Q: What does HSE06 hybrid DFT give for orthorhombic CeSn7O16 in No. 69?
A: The formation energy per atom is -1.9 eV/atom.

Task: estimate the HSE06 hybrid DFT result for triclinic ordered GeSe0.25S0.75 in No. 2.
Answer: HSE06 conduction-band complexity factor 7.3, HSE06 conduction-band effective mass in the light-mass direction 0.39 m_e, HSE06 conduction-band effective mass in the heavy-mass direction 0.72 m_e, HSE06 minimum direct CB1–CB2 splitting near the CBM 0.02 eV, assured electron complexity factor (HSE06) 3.3 and assured electron density-of-states effective mass (HSE06) 0.76 m_e

Q: What does r2SCAN+rVV10 give for the (102) surface of MgGeN2 in I-42d?
A: The E_surf is 2.2 J/m².

Task: estimate the r2SCAN+rVV10 result for the (001) surface of KTlGa2Te3 in C2/m.
Answer: IP 3.5 eV

Task: estimate the r2SCAN meta-GGA result for the (10-1) monoclinic Y2Sc2Te3Se2S2 surface in No. 10.
Answer: IP 5.0 eV

Task: estimate the r2SCAN+rVV10 result for the (211) surface of LiSb2 in Fm-3m.
Answer: electron work function 3.8 eV

Task: estimate the HSE06+D3 result for B4O5N3H7 in P21.
Answer: calculated minimum direct energy gap 6.51 eV, density 1.75 g/cm³ and decomposition energy (negative if stable) 76 meV per atom

Task: estimate the HSE06 hybrid DFT result for HoBO3 in R-3c (remark: 4f levels left out).
Answer: calculated band-gap energy 7.0 eV

Q: What does Boltzmann equation in the hybrid HSE06 give for Mg4Zr13O30 in P-1 (temperature: 300)?
A: The average κL at 300 K (HSE06, BTE) is 1.72 W m-1 K-1, the κL along the lowest-κ direction at 300 K (HSE06, BTE) is 1.44 W m-1 K-1, the ratio of κL along the most conductive direction to that along the least conductive at 300 K (Boltzmann transport, HSE06) is 1.39, the HSE06-BTE average phonon linewidth normalized by frequency at 300 K is 5.77 % and the fractional contribution of the wave-like channel to κph at T = 300 K (BTE, HSE06 force constants) is 59.52 %.

Task: estimate the r2SCAN meta-GGA result for monoclinic LiAlW2Si3N8 in No. 8.
Answer: cell volume per atom 10 Å^3/atom

Q: What does r2SCAN, with independent particles give for hexagonal MoB4 in No. 194?
A: The 365 nm k value of the film is 1.80 and the n_film(365 nm) is 2.89.

Q: What does r2SCAN meta-GGA give for the (100) tetragonal V3MoN4 surface in No. 115?
A: The E_surf is 1.4 J/m².